| Crystal | Space group | System | Functional | Remark | ¹³⁹La Fermi contact hyperfine coupling [MHz] | Anisotropic ¹³⁹La hyperfine coupling constant b (A∥ = a + 2b) [MHz] |
|---|---|---|---|---|---|---|
| hexagonal lanthanum oxide | P-3m1 | O$_{i}$ center, charge +1, spin 1/2, about Ci symmetry, nucleus: La with 7 O at 2.29 to 2.73 Å, 2.58 Å from the atom with the most spin, mean of 2 alike | DD-PBE0 on HSE06 geometries | this charge is never the stable one; the isotropic part lacks core polarization | -6.83 | 1.81 |